calcium manganese tin oxide (CaMn2SnO6) (R3), Mg_Mn (site 2 of 2), site fraction 1/8
functional: r²SCAN
net spin moment of the cell: 27 μB
largest spin moment on one atom: 4.091 μB

AlLaGeO5 (C2/c), N_O (3-fold site), site fraction 1/20
functional: PBEsol
net spin moment of the cell: 1 μB
largest spin moment on one atom: 0.626 μB

3R-gallium monoselenide, vanadium replacing gallium (site 2 of 2), 7.14% V substitution
functional: LDA
net spin moment of the cell: 2 μB
largest spin moment on one atom: 2.237 μB

chromium silver sulfide (CrAg3S4) (I-42m), neutral Vac_Ag (site 1 of 2), 32-atom supercell
functional: HISS
net spin moment of the cell: 3 μB
largest spin moment on one atom: 2.178 μB

B-vanadia (C2/c), Se_V, site fraction 1/8
functional: r2SCAN-L
net spin moment of the cell: 1 μB
largest spin moment on one atom: 0.173 μB

pyrite-type PbO2 (Pa-3), Ir substituting for Pb, 1 in 8
functional: r²SCAN
remark: doubtful: the moment doesn't fit the electron count, so bands are partly filled on this k-mesh
net spin moment of the cell: 1.469 μB
largest spin moment on one atom: 0.773 μB

AgBa2O6I (R-3), neutral Vac_Ba, 40-atom supercell
functional: r2SCAN+D3(BJ)-ATM
remark: doubtful: the moment doesn't fit the electron count, so bands are partly filled on this k-mesh
net spin moment of the cell: 0.741 μB
largest spin moment on one atom: 0.091 μB

Ni2BaAs2O8 (R-3), Al_Ni, site fraction 1/8
functional: PBEsol
net spin moment of the cell: 13 μB
largest spin moment on one atom: 1.512 μB

15R-zinc(II) sulfide, Sb_S (site 4 of 5), 20% Sb substitution
functional: PBEsol
remark: doubtful
net spin moment of the cell: 0.306 μB
largest spin moment on one atom: 0.116 μB

MgZn3S3Te (Pm), neutral Zn vacancy (site 2 of 3), 32-atom cell
functional: DD-r2SCANH
remark: doubtful
net spin moment of the cell: 0.500 μB
largest spin moment on one atom: 0.122 μB

Cs2PdH2 (Pnnm), neutral H vacancy, 30-atom cell
functional: mBEEF
net spin moment of the cell: 1.001 μB

orthorhombic beryllium silicon nitride, Co_Be, site fraction 1/8
functional: PBEsol
net spin moment of the cell: 3 μB
largest spin moment on one atom: 2.149 μB